Computed values

Compound & Symmetry & System & Method & Remark & Result \\
\hline
gaseous SiH3OO & - & name: silylperoxyl radical & ωB97X-D3(BJ) & - & Si-H bond length 1.475 Å; Si-O bond length 1.721 Å; O-O distance 1.329 Å \\
rutile TiO₂ supercell (16 formula units) containing 1 oxygen vacancy and 2 Al substituting for Ti & - & lowest-energy configuration found, (101) film epitaxially strained to SnO₂, space group P1, ideal rutile axes, single domain at 0 K and constant strain & PBEsol & the same calculation in r2SCAN+rVV10 missed its lab check; the rutile cell can't hold a distortion that may lower it; for one orientation of the dopants; the cell is polar, so this may be a frozen ferroelectric's response; undoped rutile TiO2 comes out much too soft & lowest principal static permittivity 25.3; middle principal static permittivity 81.9; highest principal static permittivity 98.6 \\
rock-salt TaC & - & - & r²SCAN+SOC & not checked against measurements & squared Drude plasma energy 70.6 eV² \\
beta-Si₃N₄ & P6₃/m & vacancy–Si complex (V_N–Si_N), N sites with 3 Si ligands, mean bond length 1.74 Å, and 3 Si ligands, mean bond length 1.74 Å, net spin moment 0 μB when the charge is -2 and 1 μB when it is -3 & HSE06 & such barriers missed their lab check, and real ones can be far lower & classical capture barrier from the configuration-coordinate curves (electron capture at charge -2) 0.05 eV; Marcus capture barrier (electron capture at charge -2) 0.05 eV \\
low quartz (SiO₂) & - & C–C complex (C_O–C_O), charge -1, spin 1/2, about C1 symmetry, nucleus: Si with 3 O at 1.63 to 1.66 Å and 1 C at 1.80 Å, 2.83 Å from the atom with the most spin & DD-PBE0 on HSE06 geometries & the isotropic part lacks core polarization & isotropic ²⁹Si hyperfine coupling a 30.0 MHz; axial ²⁹Si hyperfine coupling b (A∥ = a + 2b) -2.62 MHz \\
an isolated pair of neutral P and Pt atoms & - & lowest electronic state found, the interaction energy over the bare nuclei's repulsion & scalar-relativistic r²SCAN & not checked against measurements; lacks spin-orbit coupling, which matters here & screening function (1 Å apart) 0.00732; screening function (1.1 Å apart) 0.00490; screening function (1.2 Å apart) 0.00321; screening function (1.3 Å apart) 0.00201; screening function (1.4 Å apart) 0.00116; screening function (1.5 Å apart) 0.000556 \\
the gas-phase dissociation ZrEtCl2⁻ (rearranged) → ZrEtCl + Cl⁻ & - & - & ωB97M-V//ωB97X-D3(BJ) & not checked against measurements; a ground state's spin is unsure & dissociation energy at 0 K 2.81 eV \\
the reaction CH2C(CH2)NH2* → CH2C(CH)NH2* + H* on Mo/N-terminated β-Mo2N(001) & - & - & optB88-vdW//rev-vdW-DF2 & the same calculation in rev-vdW-DF2 missed its lab check; the program warned about an electronic state & activation barrier from the adsorbed reactant 0.55 eV \\